Calculated properties

1. Sc2SbTe (P63/mmc, No. 194): r2SCAN+rVV10 average volume per atom 25.4 Å^3/atom
2. TaTe5 (Cmcm): vdW-DF-cx average volume per atom 29.8 Å^3/atom
3. MoTeS (P-3m1, No. 164): r2SCAN+D4 average volume per atom 21.8 Å^3/atom
4. Zn10LaCa (Pmmm, No. 47): DFT-r2SCAN average volume per atom 17.5 Å^3/atom
5. IrRhCa2O6 (C2/m, No. 12): DFT-r2SCAN average volume per atom 11.2 Å^3/atom
6. Hf(SO4)2 (Pnma): r2SCAN+rVV10 average volume per atom 11.4 Å^3/atom
7. Na3CuO2 (Ibam): DFT-r2SCAN average volume per atom 13.3 Å^3/atom
8. β-copper(I) antimonide: DFT-r2SCAN average volume per atom 14.7 Å^3/atom